DFT results

ordered In0.6Al0.4As0.2Sb0.8 (Cm, no. 8), neutral Sb on the In site (site 3 of 3), 30-atom simulation cell, with respect to the elemental phases by PBE (remark: doubtful) -> E_form 1.0 eV
Ta3SnS6 (P63/mcm, no. 193), neutral Ta on the Sn site, 40-atom simulation cell, with respect to the elemental phases by PBE -> E_form -0.1 eV
tetragonal LaOF, neutral F vacancy defect, 24-atom simulation cell, with respect to the elemental phases by PBEsol -> E_form 6.4 eV
TiSi5C6 (P3m1, no. 156), neutral Si on the C site (site 3 of 6), 48-atom simulation cell, with respect to the elemental phases by r2SCAN (remark: doubtful: it includes the strain energy of another functional's geometry) -> E_form 2.3 eV
Sn3Ge2SiN8 (Pm), neutral Sn-on-Ge antisite (site 1 of 2), 28-atom cell, from the pure elements by PBE -> E_form 0.6 eV
ordered Sn0.2Ge0.8Se0.2Te0.8 (Cm, no. 8), neutral Ge vacancy defect (site 4 of 4), 30-atom simulation cell, with respect to the elemental phases by r2SCAN+rVV10 (remark: doubtful: it includes the strain energy of another functional's geometry) -> E_form 0.7 eV
WGeSi (Cmmm, no. 65), neutral Ge vacancy defect, 36-atom simulation cell, with respect to the elemental phases by PBEsol -> E_form 1.5 eV
WNbS2Se2 (P3m1, no. 156), neutral S on the Se site (next to 3 Nb), 24-atom simulation cell, with respect to the elemental phases by PET-OMAD-S (machine-learned potential) (remark: doubtful: it includes the strain energy of another functional's geometry) -> E_form -0.5 eV